Crystal  Space group  Case  Functional  Result
BiFe2AlO6  #146  biaxial ε_∥ = -1.5%, (0001) plane  PBE  volume 11 Å^3/atom
SrSiAs  #146  -  PBEsol  length of lattice vector a 9.749 Å; unit-cell edge length c 10.99 Å; D_calc 4.200 g/cc; average nearest-neighbor distance ⟨d_NN⟩ 2.676 Å
LuInN2  #123  -  PBEsol  calculated energy gap 0.0 eV
ZnTe  F-43m  +2.4% biaxial strain in the (001) plane  PBE+D3(BJ)  wavenumber of the lowest-lying optical phonon at the Brillouin zone centre (negative if imaginary) 189.0 cm^-1